PBE+D3(BJ) predicts that BaNCSCl (space group P21/m) (+1.5% uniaxial strain along [010]) has a calculated minimum vertical band gap of 4.246 eV.